Crystal, Space group, expt., Method, Result
Ba₂MgPd₄Bi₃, P-4m2, -, r2SCAN+rVV10, magnitude of e²qQ/h at the Mg site 6.05 MHz; highest Mg NQR frequency 1.81 MHz
LiAgIn₂S₄, I-4, -, r2SCAN, ratio of bulk modulus to shear modulus 2.92; longitudinal sound velocity vL 4.10 km/s; vt 1.99 km/s; mean acoustic wave velocity 2.23 km/s; ΘD 231 K; minimal lattice thermal conductivity (k_min) 0.54 W/m·K
TiWRe, Cmcm, -, r2SCAN, Fermi-level density of states 0.39 per eV per atom
RhPt₉Cu₂, P4/mmm, -, r2SCAN, E_form -0.10 eV/atom
La₂Pd₃Ga₄Si, P-4m2, -, r2SCAN, mean Bader charge on lanthanum atoms 1.58 e; mean Bader charge on palladium atoms -1.01 e; mean Bader charge on gallium atoms 0.09 e; mean Bader charge on silicon atoms -0.48 e
Ag₂ZnGa₃, C2/m, -, r2SCAN, energy width ΔE of the hyperbolic window 0.00 eV; average interband dielectric loss factor ε″ over the 800–2500 nm band 58
RbCaGeBr5, C2/c, -, r2SCAN+rVV10 shifted to the HSE06 gap, refractive index at 589 nm at 20° to the c axis 1.91; refractive index along the b axis at 589 nm 1.91; refractive index at 589 nm for light polarized at 44° to a 2.00
NaFe(SeO₄)₂, C2/m, -, r2SCAN+U, electric field gradient (EFG) Vzz at selenium nuclei -6.34 ×10²¹ V/m²; Se-site field-gradient asymmetry parameter 0.30
LaAgGa₆, P4/mmm, -, r2SCAN, energy width ΔE of the hyperbolic window 0.00 eV; average interband dielectric loss factor ε″ over the 800–2500 nm band 54
Ba₃Sr₂Ca₂, C2/m, -, r2SCAN, E_form 0.00 eV/atom
Ni₃RhIr₂, Fddd, -, r2SCAN, minimum Ni–Ir interatomic distance 2.54 Å; minimum Ni–Rh interatomic distance 2.57 Å
CaEuP₂O₇, P-1, -, r2SCAN, electron effective mass along a direction 22° from [01−1] 0.51 m0; electron effective mass along a direction 19° from [001] 0.55 m0; effective mass of conduction electrons along a direction inclined 18° to the reciprocal lattice vector a* 0.60 m0
Ca₃Al₂N₄, P2₁2₁2₁, -, r2SCAN, C44 73.6 GPa; C55 94.7 GPa; C66 67.2 GPa
Pu2C3, I-43d, formation enthalpy = -149.4 kJ/mol (298 K), r2SCAN, E_form -0.28 eV/atom
CsBiBe₂Cl₈, R-3, -, r2SCAN + spin-orbit coupling, SOC-corrected r2SCAN band gap 2.67 eV
Rb₄NaCe₃Te₈, R-3m, -, r2SCAN+rVV10, E_form -1.43 eV/atom